We ran PBEsol ΔSCF on r2SCAN+rVV10 geometries on a surface Co atom (bonded to 9 Co, and to Al of the adsorbate; level with the adsorbate-free surface's top heavy atom; one of 3 alike) beside reacted AlMeCl2 (split into CH3Al (on Co) and 2 × Cl (on Co)) on bare Co(0001) (coverage 1.19 per nm²) (remark: its lab check passed, but had no case like this; its calibration, in a metal, may not carry over; other products may be lower; about the mean of a spin-split line) and found that its Co 2p3/2 binding energy (referenced to the Fermi level, calibrated to one measured line) is 778.22 eV.